Simulation summary

DFT-r2SCAN run on ErFe3N4 in Cm (remark: 4f moments left out) finished: max. atomic moment = 3.24 μ_B, μ_0M_s = 0.00 T, absolute value of the spin polarization at EF = 0.00 %, FM stabilisation energy against the most favourable competing order = -552 meV per magnetic atom